Simulation summary

- ScOsGe [P-62m]: hybrid DFT (HSE06) (remark: doubtful: it includes the strain energy of another functional's geometry) formation energy per atom -0.77 eV/atom
- Cl₄Cs₂Yb [I4/mmm]: r²SCAN+SOC (remark: doubtful: it includes the strain energy of another functional's geometry) formation energy per atom -2.45 eV/atom
- AgLaSb₂ [P4/nmm]: DFT (r2SCAN) formation energy per atom -0.86 eV/atom
- BaInO₅Ta [C2/c]: hybrid DFT (HSE06) formation energy per atom -2.60 eV/atom
- SrHOI [P63mc]: hybrid DFT (HSE06) formation energy per atom -1.97 eV/atom
- MgHg4Se5 [I-4m2]: DFT (r2SCAN) formation energy per atom -0.48 eV/atom
- CrTa₃W₄ [P4/mmm]: DFT-LDA (remark: doubtful: it includes the strain energy of another functional's geometry) formation energy per atom -0.03 eV/atom
- Ir2RhPt12 [I4/m]: DFT (PBEsol) formation energy per atom 0.03 eV/atom
- Fe₅MnNi₃Pd [P4mm]: PET-OMat-S (machine-learned potential) formation energy per atom -0.01 eV/atom
- GaS₄Se₃Ta₄Te [R3m]: DFT (r2SCAN) formation energy per atom -0.99 eV/atom
- ordered Sr₀.₅Ca₀.₅Te₂ [P4/nbm]: DFT-LDA (remark: doubtful: it includes the strain energy of another functional's geometry) formation energy per atom -1.15 eV/atom
- Cd₂PSb₃Sn₂ [C2]: r²SCAN+D3(BJ) (remark: doubtful: it includes the strain energy of another functional's geometry) formation energy per atom -0.06 eV/atom
- AlMo₈NiW₂ [P1̄]: SevenNet-l3i5 (machine-learned potential) formation energy per atom -0.03 eV/atom
- Ca3RhIn3Ge2 [P-62m]: WC (remark: doubtful: it includes the strain energy of another functional's geometry) formation energy per atom -0.63 eV/atom
- LaPd₂RhSn₃Y₂ [Amm2]: DFT (r2SCAN) formation energy per atom -0.99 eV/atom
- As₂Ca₂CdZn [P2/m]: hybrid DFT (HSE06) formation energy per atom -0.81 eV/atom